Calculated properties

We ran PBEsol+D3(BJ) on MgSrS₂O₈ [P3̄m1] (remark: doubtful: it includes the strain energy of another functional's geometry) and found that its formation energy per atom is -2.23 eV/atom.
We ran PBEsol on SrCuIn2Ge [I4mm] (on the lattice of SrAuIn2Ge) and found that its basal-plane ρ_e-ph at room temperature is 11.52 μΩ·cm, its c-axis resistivity due to electron-phonon scattering at room temperature is 43.11 μΩ·cm, its EPC constant λ is 0.256 and its electronic mean free path at room temperature is 16.39 nm.